First-principles data

With DFT-r2SCAN, we obtain for Fr2PaOF5 (I4mm) an electronic permittivity by r2SCAN of 2.29. With DFT-r2SCAN, we obtain for CaLu2O4 (Pnma, no. 62) an electronic permittivity by r2SCAN of 4.00. With DFT-r2SCAN, we obtain for K3TiS4 (Pmm2) an electronic permittivity by r2SCAN of 4.51. With DFT-r2SCAN, we obtain for RbSrBi (P4/nmm, no. 129) an electronic permittivity by r2SCAN of 6.03.